DFT results

According to r2SCAN+rVV10, F-43m InSb(110) on R3m Ga3PO7(11-20) has a shortest film–substrate distance of 2.10 Å.
According to r2SCAN+rVV10, the cubic Rh(100)/tetragonal Ba₄Sb₂O(001) interface has a shortest film–substrate distance of 2.77 Å and an interface dipole potential of 2.80 eV.
According to r2SCAN+rVV10, Fm-3m Ag(100) on Fddd RuGa2(111) has a shortest film–substrate distance of 2.49 Å and an interface dipole potential of -0.409 eV.
At the r2SCAN+rVV10 level, Fm-3m CrN(100) on Pn-3m SiC2N4(100) shows a shortest film–substrate distance of 1.71 Å and an interface dipole potential of -1.96 eV.
According to r2SCAN+rVV10, the cubic Nb(100)/tetragonal CaGeN₂(110) interface has a shortest film–substrate distance of 2.11 Å and an interface dipole potential of 0.690 eV.
According to r2SCAN+rVV10, the tetragonal Ti₄O₅(001)/cubic CsPbF₃(100) interface has a shortest film–substrate distance of 2.05 Å and an interface dipole potential of 0.491 eV.
According to r2SCAN+rVV10, I4/mcm W2B(001) on P63/mmc MoSe2(0001) has a shortest film–substrate distance of 2.53 Å and an interface dipole potential of 0.529 eV.
According to r2SCAN+rVV10, Fm-3m Cu(111) on Pnma Ca2Ge(100), fit 2 has a shortest film–substrate distance of 2.45 Å and an interface dipole potential of 2.93 eV.
At the r2SCAN+rVV10 level, the cubic Ir₂P(100)/orthorhombic In₄Se₃(100) interface shows a shortest film–substrate distance of 2.53 Å and an interface dipole potential of 1.11 eV.
According to r2SCAN+rVV10, the cubic ZrN(100)/rhombohedral KLaTe₂(101̄4) interface has a shortest film–substrate distance of 2.79 Å and an interface dipole potential of -0.915 eV.
According to r2SCAN+rVV10, the hexagonal CoSn(101̄0)/orthorhombic Bi₂MoO₆(110) interface has a shortest film–substrate distance of 1.86 Å and an interface dipole potential of -0.0399 eV.
According to r2SCAN+rVV10, the monoclinic AlGa₃N₄(010) [wurtzite (11-20)]/rhombohedral PrAlO₃(011̄2) interface has a shortest film–substrate distance of 1.78 Å.
According to r2SCAN+rVV10, Fm-3m Pt(100) on P63mc ZnO(10-10) has a shortest film–substrate distance of 2.08 Å and an interface dipole potential of 0.662 eV.
According to r2SCAN+rVV10, the trigonal TiTe₂(0001)/orthorhombic Ca₂SiO₄(100) interface has a shortest film–substrate distance of 3.12 Å and an interface dipole potential of 0.682 eV.
According to r2SCAN+rVV10, the cubic Nb(100)/rhombohedral NaHF₂(011̄2) interface has a shortest film–substrate distance of 2.27 Å and an interface dipole potential of 1.85 eV.
At the r2SCAN+rVV10 level, Pm-3m AuZn(110) on Cmcm YBO3(100) shows a shortest film–substrate distance of 2.02 Å and an interface dipole potential of 1.71 eV.